DFT results

crystal & system & method & remark & result \\
\hline
amorphous In-Ga-Zn oxide (In:Ga:Zn = 1:3:2) & 22 non-hydroxyl O atoms (those within 4 Å of the defect) at an O vacancy holding two H (charge +2; as one H on metal and a hydroxyl; the missing O was bonded to 1 In, 1 Ga and 2 Zn; nearest metals Ga at 1.7 Å, Zn at 2.1 Å, Zn at 2.3 Å, In at 2.8 Å and Ga at 3.5 Å) & r2SCAN & not checked against measurements; a learned potential made the glass; without the cell's charged background, about 0.2 eV higher per unit of positive charge & mean initial-state O 1s core-level shift (CLS) in binding energy vs. the same atoms without the defect 0.18 eV \\
a-In–Ga–Zn–O with cation ratio In:Ga:Zn = 3:1:1 & 12 O atoms (those within 4 Å of the defect) at an O vacancy (charge +2; the missing O was bonded to 2 In, 1 Ga and 1 Zn; nearest metals Zn at 2.1 Å, In at 2.5 Å, In at 2.5 Å, Ga at 2.7 Å and In at 3.5 Å) & r2SCAN & not checked against measurements; a learned potential made the glass; includes a lasting rearrangement of the glass; without the cell's charged background, about 0.2 eV higher per unit of positive charge & mean initial-state O 1s core-level shift (CLS) in binding energy vs. the same atoms without the defect 0.13 eV \\
a-InGaZnO$_{4}$ & 96 O atoms, defect-free, quenched sample 1 & r2SCAN & not checked against measurements; a learned potential made the glass & mean initial-state O 1s core-level shift (CLS) of the 5 sites with 3 In and 1 Zn nearest neighbours, relative to the mean binding energy of all O sites -0.10 eV; mean initial-state O 1s core-level shift (CLS) of the 8 sites with 1 In and 2 Ga nearest neighbours, relative to the mean binding energy of all O sites 0.38 eV; mean initial-state O 1s BE of the 4 atoms with a first shell of 1 In, 2 Ga and 1 Zn minus that of all O atoms 0.34 eV; mean initial-state O 1s BE of the 16 atoms with a first shell of 1 In, 1 Ga and 1 Zn minus that of all O atoms -0.24 eV; mean initial-state O 1s BE of the 5 atoms with a first shell of 1 In, 1 Ga and 2 Zn minus that of all O atoms 0.43 eV; mean initial-state O 1s core-level shift (CLS) of the 4 sites with 1 In and 3 Zn nearest neighbours, relative to the mean binding energy of all O sites 0.13 eV \\
amorphous ternary oxide containing indium and zinc in a mole ratio of 5 to 1 & 14 O atoms (those within 4 Å of the defect) at an O vacancy (charge +2; the missing O was bonded to 3 In and 1 Zn; nearest metals Zn at 2.5 Å, In at 2.6 Å, In at 2.7 Å, In at 2.7 Å and In at 3.0 Å) & r2SCAN & not checked against measurements; a learned potential made the glass; without the cell's charged background, about 0.2 eV higher per unit of positive charge & mean initial-state O 1s core-level shift (CLS) in binding energy vs. the same atoms without the defect 0.34 eV \\
a-In–Ga–Zn–O with cation ratio In:Ga:Zn = 1:1:2 & 13 O atoms (those within 4 Å of the defect) at an O vacancy (charge +2; the missing O was bonded to 2 In and 2 Zn; nearest metals In at 2.0 Å, Zn at 2.4 Å, In at 2.5 Å, Zn at 3.2 Å and Zn at 3.3 Å) & r2SCAN & not checked against measurements; a learned potential made the glass; includes a lasting rearrangement of the glass; without the cell's charged background, about 0.2 eV higher per unit of positive charge & mean initial-state O 1s core-level shift (CLS) in binding energy vs. the same atoms without the defect 0.26 eV \\
amorphous Al2O3 on β-Ga2O3(-201) & model's 14 O atoms bonded to three Ga and one Al in the β-Ga2O3 in a stack & PBEsol on HSE06 geometries & atoms' shifts narrowly missed their lab check; one small model of the interface; the glass has partly ordered & mean initial-state O 1s binding-energy shift (relative to the mean line inside the β-Ga2O3) -0.13 eV; lowest initial-state O 1s binding-energy shift (relative to the mean line inside the β-Ga2O3) -0.49 eV; highest initial-state O 1s binding-energy shift (relative to the mean line inside the β-Ga2O3) 0.39 eV \\
amorphous In-Ga-Zn oxide (In:Ga:Zn = 3:1:2) & 12 non-hydroxyl O atoms (those within 4 Å of the defect) at interstitial H (charge +1; as a hydroxyl; nearest metals In at 2.6 Å, In at 2.6 Å, In at 2.7 Å, In at 3.1 Å and In at 3.3 Å) & r2SCAN & not checked against measurements; a learned potential made the glass; without the cell's charged background, about 0.2 eV higher per unit of positive charge & mean initial-state O 1s core-level shift (CLS) in binding energy vs. the same atoms without the defect 0.06 eV \\
a-In–Ga–Zn–O with cation ratio In:Ga:Zn = 5:1:3 & 12 non-hydroxyl O atoms (those within 4 Å of the defect) at interstitial H (charge +1; as a hydroxyl; nearest metals Zn at 2.3 Å, Zn at 2.6 Å, In at 2.6 Å, In at 2.6 Å and Ga at 2.8 Å) & r2SCAN & not checked against measurements; a learned potential made the glass; without the cell's charged background, about 0.2 eV higher per unit of positive charge & mean initial-state O 1s core-level shift (CLS) in binding energy vs. the same atoms without the defect 0.03 eV \\
amorphous ternary oxide containing indium and gallium in a mole ratio of 1 to 2 & 15 O atoms (those within 4 Å of the defect) at an O vacancy holding one H (charge -1; as H on metal; the missing O was bonded to 2 In and 1 Ga; nearest metals Ga at 1.5 Å, In at 2.0 Å, In at 2.4 Å, Ga at 3.0 Å and Ga at 3.4 Å) & r2SCAN & not checked against measurements; a learned potential made the glass; metals trap two of the electrons, and in HSE06 such forms are almost never as stable as charge +1; without the cell's charged background, about 0.2 eV higher per unit of positive charge & mean initial-state O 1s core-level shift (CLS) in binding energy vs. the same atoms without the defect -0.21 eV \\
amorphous In-Ga-Zn oxide (In:Ga:Zn = 4:2:3) & 96 O atoms, defect-free, quenched sample 1 & r2SCAN & not checked against measurements; a learned potential made the glass & mean initial-state O 1s core-level shift (CLS) of the 3 sites with 3 In and 1 Ga nearest neighbours, relative to the mean binding energy of all O sites 0.34 eV; mean initial-state O 1s core-level shift (CLS) of the 15 sites with 3 In and 1 Zn nearest neighbours, relative to the mean binding energy of all O sites 0.05 eV; mean initial-state ΔE$_{B}$(O 1s) for the 3 sites with O–In coordination number 4 (zero at the mean of all O sites) 0.10 eV; mean initial-state O 1s core-level shift (CLS) of the 6 sites with 1 In and 2 Ga nearest neighbours, relative to the mean binding energy of all O sites 0.07 eV; mean initial-state O 1s BE of the 5 atoms with a first shell of 1 In, 2 Ga and 1 Zn minus that of all O atoms 0.21 eV; mean initial-state O 1s BE of the 9 atoms with a first shell of 1 In, 1 Ga and 1 Zn minus that of all O atoms -0.24 eV \\
m-phase HfO$_{2}$(001) contacted on both sides by TaN(001) & model's 43 O atoms bonded to four Hf in the monoclinic HfO2(001) in a stack & PBEsol on r2SCAN geometries & atoms' shifts narrowly missed their lab check; one small model of the interface; the stack has a lower, rebuilt form; the shift's zero is unsure by a few tenths of an eV & average initial-state O 1s core-level shift relative to the mean binding energy 3–5.5 Å from the metal in monoclinic HfO$_{2}$(001) 0.27 eV; lowest O 1s binding-energy shift in the initial-state approximation, with respect to the average for atoms 3–5.5 Å from the metal in monoclinic HfO$_{2}$(001) -0.16 eV; maximum initial-state O 1s core-level shift relative to the mean line in monoclinic HfO$_{2}$(001) at 3 to 5.5 Å from the metal 0.60 eV \\
a-Hf$_{0.5}$Zr$_{0.5}$O$_{2}$/a-SiO$_{2}$ stack & model's 5 O atoms bonded to one Hf, one Si and one Zr in the amorphous SiO2 in a stack & PBEsol on HSE06 geometries & atoms' shifts narrowly missed their lab check; one small model of the interface; includes this model's interface dipole & mean initial-state O 1s binding energy shift relative to the average in the amorphous Hf$_{0.5}$Zr$_{0.5}$O$_{2}$ interior 0.22 eV; lower end of the range of initial-state O 1s binding energy shifts from the average line inside the amorphous Hf$_{0.5}$Zr$_{0.5}$O$_{2}$ 0.08 eV; highest O 1s core-level BE shift excluding final-state effects, referenced to the mean line inside the amorphous Hf$_{0.5}$Zr$_{0.5}$O$_{2}$ 0.38 eV \\
amorphous HfO2 between TiN(001) electrodes with 5.2 more O per nm² & model's 2 O atoms bonded to two Hf and two Ti in the amorphous HfO2 in a stack & PBEsol on r2SCAN geometries & atoms' shifts narrowly missed their lab check; one small model of the interface; the stack has a lower, rebuilt form; the shift's zero is unsure by a few tenths of an eV & mean O 1s binding energy shift in the initial-state approximation, relative to the average binding energy in amorphous HfO$_{2}$ at 3–5.5 Å from the metal 0.39 eV; min. initial-state O 1s BE shift vs. the mean BE in a-HfO$_{2}$, 3–5.5 Å from the metal 0.38 eV; max. initial-state O 1s BE shift vs. the mean BE in a-HfO$_{2}$, 3–5.5 Å from the metal 0.40 eV \\
amorphous ternary oxide containing gallium and zinc in a mole ratio of 5 to 1 & 12 O atoms (those within 4 Å of the defect) at an O vacancy (charge 0; the missing O was bonded to 2 Ga and 2 Zn; nearest metals Zn at 1.6 Å, Ga at 1.6 Å, Zn at 2.2 Å, Ga at 2.3 Å and Ga at 3.2 Å) & r2SCAN & not checked against measurements; a learned potential made the glass & mean initial-state O 1s core-level shift (CLS) in binding energy vs. the same atoms without the defect 0.00 eV \\
a-In–Ga–Zn–O with cation ratio In:Ga:Zn = 4:1:1 & 10 O atoms (those within 4 Å of the defect) at an O vacancy (charge 0; the missing O was bonded to 3 In; nearest metals In at 1.5 Å, In at 1.9 Å, In at 2.9 Å, In at 3.5 Å and In at 3.7 Å) & r2SCAN & not checked against measurements; a learned potential made the glass; the structure isn't a minimum in HSE06 & mean initial-state O 1s core-level shift (CLS) in binding energy vs. the same atoms without the defect 0.00 eV \\
amorphous ternary oxide containing indium and gallium in a mole ratio of 1 to 1 & 11 O atoms (those within 4 Å of the defect) at an O vacancy (charge 0; the missing O was bonded to 1 In and 2 Ga; nearest metals Ga at 1.6 Å, In at 2.2 Å, Ga at 3.1 Å, Ga at 3.7 Å and In at 3.8 Å) & r2SCAN & not checked against measurements; a learned potential made the glass & mean initial-state O 1s core-level shift (CLS) in binding energy vs. the same atoms without the defect 0.00 eV \\
Al2O3 on Al0.25Ga0.75N(0001) & model's 2 O atoms bonded to two Al in the amorphous Al2O3 in a stack & PBEsol on HSE06 geometries & atoms' shifts narrowly missed their lab check; one small model of the interface; the glass has partly ordered & mean initial-state O 1s binding energy shift relative to the average in the amorphous Al$_{2}$O$_{3}$ interior -1.13 eV; lower end of the range of initial-state O 1s binding energy shifts from the average line inside the amorphous Al$_{2}$O$_{3}$ -1.24 eV; highest O 1s core-level BE shift excluding final-state effects, referenced to the mean line inside the amorphous Al$_{2}$O$_{3}$ -1.03 eV \\
a-In–Ga–Zn–O with cation ratio In:Ga:Zn = 1:2:1 & 15 non-hydroxyl O atoms (those within 4 Å of the defect) at interstitial H (charge +1; as a hydroxyl; nearest metals Zn at 2.5 Å, Zn at 2.5 Å, Zn at 2.5 Å, Ga at 3.2 Å and Ga at 3.2 Å) & r2SCAN & not checked against measurements; a learned potential made the glass; without the cell's charged background, about 0.2 eV higher per unit of positive charge & mean initial-state O 1s core-level shift (CLS) in binding energy vs. the same atoms without the defect 0.12 eV \\
a-HfO$_{2}$/a-In$_{3}$GaZn$_{2}$O$_{8}$ stack & model's 4 O atoms bonded to three In and one Ga in the amorphous In3GaZn2O8 in a stack & PBEsol on HSE06 geometries & atoms' shifts narrowly missed their lab check; one small model of the interface & mean initial-state O 1s binding energy shift relative to the average in the amorphous In$_{3}$GaZn$_{2}$O$_{8}$ interior 0.07 eV; lower end of the range of initial-state O 1s binding energy shifts from the average line inside the amorphous In$_{3}$GaZn$_{2}$O$_{8}$ -0.21 eV; highest O 1s core-level BE shift excluding final-state effects, referenced to the mean line inside the amorphous In$_{3}$GaZn$_{2}$O$_{8}$ 0.46 eV \\
pair of Pt(111) electrodes separated by amorphous SiO$_{2}$ & model's 3 O atoms bonded to two Pt and one Si in the amorphous SiO2 in a stack & PBEsol on r2SCAN geometries & atoms' shifts narrowly missed their lab check; one small model of the interface; the stack has a lower, rebuilt form; the shift's zero is unsure by a few tenths of an eV & mean O 1s binding energy shift in the initial-state approximation, relative to the average binding energy in amorphous SiO$_{2}$ at 3–5.5 Å from the metal 0.62 eV; min. initial-state O 1s BE shift vs. the mean BE in a-SiO$_{2}$, 3–5.5 Å from the metal 0.44 eV; max. initial-state O 1s BE shift vs. the mean BE in a-SiO$_{2}$, 3–5.5 Å from the metal 0.83 eV \\
a-In–Ga–Zn–O with cation ratio In:Ga:Zn = 1:3:6 & 12 O atoms (those within 4 Å of the defect) at an O vacancy holding one H (charge +1; as H on metal; the missing O was bonded to 1 In, 1 Ga and 2 Zn; nearest metals Ga at 1.9 Å, Zn at 2.0 Å, Zn at 2.4 Å, In at 2.8 Å and Zn at 3.6 Å) & r2SCAN & not checked against measurements; a learned potential made the glass; without the cell's charged background, about 0.2 eV higher per unit of positive charge & mean initial-state O 1s core-level shift (CLS) in binding energy vs. the same atoms without the defect 0.18 eV \\
a-In–Ga–Zn–O with cation ratio In:Ga:Zn = 3:2:1 & 10 O atoms (those within 4 Å of the defect) at interstitial H (charge -1; as H on metal; nearest metals In at 1.7 Å, In at 2.0 Å, Ga at 2.6 Å, Ga at 2.7 Å and Ga at 3.5 Å) & r2SCAN & not checked against measurements; a learned potential made the glass; usually not the lowest form at this charge; without the cell's charged background, about 0.2 eV higher per unit of positive charge & mean initial-state O 1s core-level shift (CLS) in binding energy vs. the same atoms without the defect -0.04 eV \\
a-Al$_{2}$O$_{3}$/a-InGa$_{3}$Zn$_{2}$O$_{8}$ stack & model's 4 O atoms bonded to three Ga in the amorphous InGa3Zn2O8 in a stack & PBEsol on HSE06 geometries & atoms' shifts narrowly missed their lab check; one small model of the interface & mean initial-state O 1s binding energy shift relative to the average in the amorphous InGa$_{3}$Zn$_{2}$O$_{8}$ interior 0.25 eV; lower end of the range of initial-state O 1s binding energy shifts from the average line inside the amorphous InGa$_{3}$Zn$_{2}$O$_{8}$ -0.30 eV; highest O 1s core-level BE shift excluding final-state effects, referenced to the mean line inside the amorphous InGa$_{3}$Zn$_{2}$O$_{8}$ 0.72 eV \\
a-In–Ga–Zn–O with cation ratio In:Ga:Zn = 2:1:1 & 14 O atoms (those within 4 Å of the defect) at an O vacancy holding two H (charge 0; as two H on metals; the missing O was bonded to 2 Ga and 1 Zn; nearest metals Ga at 1.9 Å, Zn at 1.9 Å, Ga at 2.2 Å, Ga at 2.8 Å and In at 3.6 Å) & r2SCAN & not checked against measurements; a learned potential made the glass; includes a lasting rearrangement of the glass & mean initial-state O 1s core-level shift (CLS) in binding energy vs. the same atoms without the defect -0.01 eV \\